With PBEsol (partly with r2SCAN force constants) + T-matrix and Boltzmann transport, we obtain for the As$_{\mathrm{i}}$ defect in beta-gallium oxide (C2/m) (charge state +5, free-carrier scattering neglected, defect concentration 1 × 10²⁰ cm⁻³) (remark: the same calculation in r2SCAN missed its lab check on dopants that give free carriers; the defect's scattering is probably a little low; the longest shear waves are probably too slow) a ⟨τ$_{ph}$-def⁻¹⟩ at 1 THz of 3.6 ns⁻¹.
With PBEsol (partly with r2SCAN force constants) + T-matrix and Boltzmann transport, we obtain for S on N's site in beta-Si3N4 (P63/m) (2c (on the threefold axis) N site, charge -1, no free-carrier scattering, 1e20 defects/cm³) (remark: the same calculation in r2SCAN missed its lab check on dopants that give free carriers; the defect's scattering is probably a little low; this method makes the pure crystal's conductivity far too high) a ⟨τ$_{ph}$-def⁻¹⟩ at 2 THz of 0.84 ns⁻¹, a ⟨τ$_{ph}$-def⁻¹⟩ at 3 THz of 8.7 ns⁻¹, a ⟨τ$_{ph}$-def⁻¹⟩ at 4 THz of 15 ns⁻¹, a ⟨τ$_{ph}$-def⁻¹⟩ at 6 THz of 200 ns⁻¹, a ⟨τ$_{ph}$-def⁻¹⟩ at 8 THz of 160 ns⁻¹ and a ⟨τ$_{ph}$-def⁻¹⟩ at 12 THz of 150 ns⁻¹.
Calculations on Si on Zr's site in monoclinic ZrO2 (P21/c) (neutral, Si relaxed off the site, 1e20 defects/cm³) with HSE06 (partly with r2SCAN force constants) + T-matrix and Boltzmann transport (remark: the same calculation in r2SCAN missed its lab check; the host's anharmonic force constants fit less well than usual) yield a ⟨τ$_{ph}$-def⁻¹⟩ at 1.5 THz of 4.2 ns⁻¹, a ⟨τ$_{ph}$-def⁻¹⟩ at 2 THz of 15 ns⁻¹, a ⟨τ$_{ph}$-def⁻¹⟩ at 3 THz of 110 ns⁻¹, a ⟨τ$_{ph}$-def⁻¹⟩ at 4 THz of 140 ns⁻¹, a ⟨τ$_{ph}$-def⁻¹⟩ at 6 THz of 190 ns⁻¹ and a ⟨τ$_{ph}$-def⁻¹⟩ at 8 THz of 190 ns⁻¹.
With HSE06 (partly with r2SCAN force constants) + T-matrix and Boltzmann transport, we obtain for Mg on Si's site in zinc-blende GeSi (F-43m) (ordered model, neutral, 2 unpaired electrons, 1e20 defects/cm³) (remark: the same calculation in r2SCAN missed its lab check; leaves out scattering by the defect's spin or reorientation; the change in the bonds probably reaches beyond the atoms calculated; rough, as its electronic state depends on the k-points; the real, disordered material conducts heat much less well) a ⟨τ$_{ph}$-def⁻¹⟩ at 0.5 THz of 0.046 ns⁻¹, a ⟨τ$_{ph}$-def⁻¹⟩ at 1 THz of 0.85 ns⁻¹, a ⟨τ$_{ph}$-def⁻¹⟩ at 1.5 THz of 6.7 ns⁻¹, a ⟨τ$_{ph}$-def⁻¹⟩ at 2 THz of 160 ns⁻¹, a ⟨τ$_{ph}$-def⁻¹⟩ at 3 THz of 100 ns⁻¹ and a ⟨τ$_{ph}$-def⁻¹⟩ at 4 THz of 83 ns⁻¹.
With r2SCAN + T-matrix and Boltzmann transport, we obtain for the Pb$_{\mathrm{Zn}}$ defect in rhombohedral indium gallium zinc oxide (R3m) (modeled as ordered, q = +2 defects at 1E20/cm³, no phonon scattering by electrons or holes) (remark: this method missed its lab check on dopants that give free carriers; the defect's scattering is probably a little low; the real, disordered material conducts heat much less well) a ⟨τ$_{ph}$-def⁻¹⟩ at 0.5 THz of 0.054 ns⁻¹, a ⟨τ$_{ph}$-def⁻¹⟩ at 1 THz of 1.3 ns⁻¹, a ⟨τ$_{ph}$-def⁻¹⟩ at 1.5 THz of 19 ns⁻¹, a ⟨τ$_{ph}$-def⁻¹⟩ at 2 THz of 150 ns⁻¹, a ⟨τ$_{ph}$-def⁻¹⟩ at 3 THz of 69 ns⁻¹ and a ⟨τ$_{ph}$-def⁻¹⟩ at 4 THz of 70 ns⁻¹.
With r2SCAN + T-matrix and Boltzmann transport, we obtain for the H$_{\mathrm{i}}$ defect in cubic gallium antimonide (charge state +1, free-carrier scattering neglected, defect concentration 1 × 10²⁰ cm⁻³) (remark: this method missed its lab check on dopants that give free carriers; the defect's scattering is probably a little low; rough, as an atom is too loosely held to be harmonic) a ⟨τ$_{ph}$-def⁻¹⟩ at 0.5 THz of 0.031 ns⁻¹, a ⟨τ$_{ph}$-def⁻¹⟩ at 1 THz of 0.87 ns⁻¹, a ⟨τ$_{ph}$-def⁻¹⟩ at 1.5 THz of 38 ns⁻¹, a ⟨τ$_{ph}$-def⁻¹⟩ at 2 THz of 21 ns⁻¹ and a ⟨τ$_{ph}$-def⁻¹⟩ at 3 THz of 2.2 ns⁻¹.
Calculations on the As$_{\mathrm{i}}$ defect in zincblende gallium phosphide (F$\bar{4}$3m) (charge state -1, free-carrier scattering neglected, defect concentration 1 × 10²⁰ cm⁻³) with HSE06 (partly with r2SCAN force constants) + T-matrix and Boltzmann transport (remark: the same calculation in r2SCAN missed its lab check on dopants that give free carriers; the defect's scattering is probably a little low; from a small supercell, whose images affect the defect strongly) yield a ⟨τ$_{ph}$-def⁻¹⟩ at 0.5 THz of 0.13 ns⁻¹, a ⟨τ$_{ph}$-def⁻¹⟩ at 1 THz of 3.9 ns⁻¹, a ⟨τ$_{ph}$-def⁻¹⟩ at 1.5 THz of 92 ns⁻¹, a ⟨τ$_{ph}$-def⁻¹⟩ at 2 THz of 190 ns⁻¹ and a ⟨τ$_{ph}$-def⁻¹⟩ at 3 THz of 100 ns⁻¹.
Calculations on the Pd$_{\mathrm{Si}}$ defect in 4H-silicon carbide (4H phase, 1×10²⁰ cm⁻³ defects on Si h sites, charge state +2, without free-carrier scattering) with PBEsol (partly with r2SCAN force constants) + T-matrix and Boltzmann transport (remark: the same calculation in r2SCAN missed its lab check on dopants that give free carriers; the defect's scattering is probably a little low; from a small supercell, whose images affect the defect strongly) yield a ⟨τ$_{ph}$-def⁻¹⟩ at 2 THz of 1.4 ns⁻¹, a ⟨τ$_{ph}$-def⁻¹⟩ at 3 THz of 21 ns⁻¹, a ⟨τ$_{ph}$-def⁻¹⟩ at 4 THz of 620 ns⁻¹, a ⟨τ$_{ph}$-def⁻¹⟩ at 6 THz of 66 ns⁻¹, a ⟨τ$_{ph}$-def⁻¹⟩ at 8 THz of 82 ns⁻¹ and a ⟨τ$_{ph}$-def⁻¹⟩ at 12 THz of 110 ns⁻¹.
Calculations on the W$_{\mathrm{In}}$ defect in zincblende indium phosphide (F$\bar{4}$3m) (neutral charge state, 1 unpaired electron, defect concentration 1 × 10²⁰ cm⁻³) with HSE06 (partly with r2SCAN force constants) + T-matrix and Boltzmann transport (remark: the same calculation in r2SCAN missed its lab check; leaves out scattering by the defect's spin or reorientation; from a small supercell, whose images affect the defect strongly) yield a ⟨τ$_{ph}$-def⁻¹⟩ at 0.5 THz of 0.031 ns⁻¹, a ⟨τ$_{ph}$-def⁻¹⟩ at 1 THz of 0.59 ns⁻¹, a ⟨τ$_{ph}$-def⁻¹⟩ at 1.5 THz of 13 ns⁻¹, a ⟨τ$_{ph}$-def⁻¹⟩ at 2 THz of 50 ns⁻¹ and a ⟨τ$_{ph}$-def⁻¹⟩ at 3 THz of 39 ns⁻¹.
Calculations on a vanadium dopant on an Al site in sapphire (alumina) (charge state 0, 2 unpaired spins, defect concentration 1e20 cm⁻³) with HSE06 (partly with r2SCAN force constants) + T-matrix and Boltzmann transport (remark: the same calculation in r2SCAN missed its lab check; leaves out scattering by the defect's spin or reorientation) yield a ⟨τ$_{ph}$-def⁻¹⟩ at 2 THz of 0.14 ns⁻¹, a ⟨τ$_{ph}$-def⁻¹⟩ at 3 THz of 0.76 ns⁻¹, a ⟨τ$_{ph}$-def⁻¹⟩ at 4 THz of 2.9 ns⁻¹, a ⟨τ$_{ph}$-def⁻¹⟩ at 6 THz of 32 ns⁻¹, a ⟨τ$_{ph}$-def⁻¹⟩ at 8 THz of 68 ns⁻¹ and a ⟨τ$_{ph}$-def⁻¹⟩ at 12 THz of 62 ns⁻¹.
With PBEsol (partly with r2SCAN force constants) + T-matrix and Boltzmann transport, we obtain for the Gd$_{\mathrm{In}}$ defect in bixbyite indium oxide (1 × 10²⁰ cm⁻³ neutral defects on C2 indium sites) (remark: the same calculation in r2SCAN missed its lab check) a ⟨τ$_{ph}$-def⁻¹⟩ at 0.5 THz of 0.0073 ns⁻¹, a ⟨τ$_{ph}$-def⁻¹⟩ at 1 THz of 0.14 ns⁻¹, a ⟨τ$_{ph}$-def⁻¹⟩ at 1.5 THz of 0.96 ns⁻¹, a ⟨τ$_{ph}$-def⁻¹⟩ at 2 THz of 5.8 ns⁻¹, a ⟨τ$_{ph}$-def⁻¹⟩ at 3 THz of 29 ns⁻¹ and a ⟨τ$_{ph}$-def⁻¹⟩ at 4 THz of 24 ns⁻¹.
With r2SCAN + T-matrix and Boltzmann transport, we obtain for the Sn$_{\mathrm{Te}}$ defect in cubic zinc telluride (F$\bar{4}$3m) (charge state -2, free-carrier scattering neglected, defect concentration 1 × 10²⁰ cm⁻³) (remark: this method missed its lab check on dopants that give free carriers; the defect's scattering is probably a little low; the change in the bonds probably reaches beyond the atoms calculated) a ⟨τ$_{ph}$-def⁻¹⟩ at 0.5 THz of 0.073 ns⁻¹, a ⟨τ$_{ph}$-def⁻¹⟩ at 1 THz of 2.8 ns⁻¹, a ⟨τ$_{ph}$-def⁻¹⟩ at 1.5 THz of 71 ns⁻¹ and a ⟨τ$_{ph}$-def⁻¹⟩ at 2 THz of 49 ns⁻¹.
With PBEsol (partly with r2SCAN force constants) + T-matrix and Boltzmann transport, we obtain for the Re$_{\mathrm{Mg}}$ defect in rocksalt magnesium oxide (q = +2, S = 3/2, without phonon–carrier scattering, n$_{def}$ = 1×10²⁰ cm⁻³) (remark: the same calculation in r2SCAN missed its lab check on dopants that give free carriers; the defect's scattering is probably a little low; leaves out scattering by the defect's spin or reorientation) a ⟨τ$_{ph}$-def⁻¹⟩ at 2 THz of 6.4 ns⁻¹, a ⟨τ$_{ph}$-def⁻¹⟩ at 3 THz of 75 ns⁻¹, a ⟨τ$_{ph}$-def⁻¹⟩ at 4 THz of 420 ns⁻¹, a ⟨τ$_{ph}$-def⁻¹⟩ at 6 THz of 120 ns⁻¹, a ⟨τ$_{ph}$-def⁻¹⟩ at 8 THz of 83 ns⁻¹ and a ⟨τ$_{ph}$-def⁻¹⟩ at 12 THz of 190 ns⁻¹.
With r2SCAN + T-matrix and Boltzmann transport, we obtain for C on N's site in wurtzite InN (P63mc) (neutral, 1 unpaired electron, 1e20 defects/cm³) (remark: this method missed its lab check; leaves out scattering by the defect's spin or reorientation; rough, as its electronic state depends on the k-points; sensitive to a small gap between the defect's levels) a ⟨τ$_{ph}$-def⁻¹⟩ at 0.5 THz of 0.13 ns⁻¹, a ⟨τ$_{ph}$-def⁻¹⟩ at 1 THz of 2.3 ns⁻¹, a ⟨τ$_{ph}$-def⁻¹⟩ at 1.5 THz of 16 ns⁻¹, a ⟨τ$_{ph}$-def⁻¹⟩ at 2 THz of 50 ns⁻¹, a ⟨τ$_{ph}$-def⁻¹⟩ at 3 THz of 25 ns⁻¹ and a ⟨τ$_{ph}$-def⁻¹⟩ at 4 THz of 19 ns⁻¹.
Calculations on B on O's site in wurtzite ZnO (P63mc) (charge +3, B relaxed off the site, like an interstitial beside a vacancy, no free-carrier scattering, 1e20 defects/cm³) with HSE06 (partly with r2SCAN force constants) + T-matrix and Boltzmann transport (remark: the same calculation in r2SCAN missed its lab check on dopants that give free carriers; the defect's scattering is probably a little low; from a small supercell, whose images affect the defect strongly; the longest shear waves are probably too slow; the force constants are rough) yield a ⟨τ$_{ph}$-def⁻¹⟩ at 0.5 THz of 0.36 ns⁻¹ and a ⟨τ$_{ph}$-def⁻¹⟩ at 1 THz of 6.2 ns⁻¹.